{"compound": "Sr2AlSi", "space_group": "Amm2", "method": "r2SCAN meta-GGA", "reflectance dip wavelength [nm]": 540, "dip reflectivity R_dip [%]": 35}
{"compound": "HgPt2Se3", "space_group": "P-3m1", "method": "r2SCAN meta-GGA", "reflectance dip wavelength [nm]": 710, "dip reflectivity R_dip [%]": 44}
{"compound": "Ba5Ga5Sb", "space_group": "P-6m2", "method": "r2SCAN meta-GGA", "reflectance dip wavelength [nm]": 420, "dip reflectivity R_dip [%]": 45}
{"compound": "UScTc2", "space_group": "P4/mmm", "method": "r2SCAN meta-GGA", "reflectance dip wavelength [nm]": 440, "dip reflectivity R_dip [%]": 56}
{"compound": "RhIrO4", "space_group": "I41md", "method": "r2SCAN meta-GGA", "reflectance dip wavelength [nm]": 580, "dip reflectivity R_dip [%]": 22}
{"compound": "V2IrB2", "space_group": "Pnnm", "method": "r2SCAN meta-GGA", "reflectance dip wavelength [nm]": 400, "dip reflectivity R_dip [%]": 50}
{"compound": "Mg8SnBi2", "space_group": "C2/m", "method": "r2SCAN meta-GGA", "reflectance dip wavelength [nm]": 740, "dip reflectivity R_dip [%]": 65}
{"compound": "Sc6Ir5Ag", "space_group": "Immm", "method": "r2SCAN meta-GGA", "reflectance dip wavelength [nm]": 400, "dip reflectivity R_dip [%]": 30}
{"compound": "MnIrCuGa", "space_group": "F-43m", "method": "r2SCAN meta-GGA", "reflectance dip wavelength [nm]": 700, "dip reflectivity R_dip [%]": 53}
{"compound": "TaZn3Ga3", "space_group": "R-3m", "method": "r2SCAN meta-GGA", "reflectance dip wavelength [nm]": 660, "dip reflectivity R_dip [%]": 39}
{"compound": "Ta3PdAg", "space_group": "I4mm", "method": "r2SCAN meta-GGA", "reflectance dip wavelength [nm]": 470, "dip reflectivity R_dip [%]": 51}
{"compound": "ZrPt2In7", "space_group": "I4/mmm", "method": "r2SCAN meta-GGA", "reflectance dip wavelength [nm]": 670, "dip reflectivity R_dip [%]": 54}
{"compound": "AuSn2", "space_group": "R-3m", "method": "r2SCAN meta-GGA", "reflectance dip wavelength [nm]": 420, "dip reflectivity R_dip [%]": 58}
{"compound": "Ca3TaNb2N6", "space_group": "C2/m", "method": "r2SCAN meta-GGA", "reflectance dip wavelength [nm]": 640, "dip reflectivity R_dip [%]": 17}
{"compound": "CaAu4Sb", "space_group": "F-43m", "method": "r2SCAN meta-GGA", "reflectance dip wavelength [nm]": 540, "dip reflectivity R_dip [%]": 50}
{"compound": "Sr3Ir4In4", "space_group": "I-43m", "method": "r2SCAN meta-GGA", "reflectance dip wavelength [nm]": 480, "dip reflectivity R_dip [%]": 30}